Calculated properties

- wurtzite AlN, silicon atom occupying an aluminum lattice site neighboring a hafnium atom occupying an aluminum lattice site, net charge -1, electron spin 1/2, roughly Cs local symmetry: PBEsol on HSE06 geometries total aluminum spin population 0.22 electrons, total hafnium spin population 0.34 electrons, total nitrogen spin population 0.28 electrons, total silicon spin population 0.16 electrons
- α-Al₂O₃ (R3̄c, No. 167), aluminum vacancy neighboring a gallium atom occupying an aluminum lattice site, q = -2, S = 1/2, approximately C1 symmetry: DFT-HSE06 total aluminum spin population -0.02 electrons, total gallium spin population 0.00 electrons, total oxygen spin population 1.02 electrons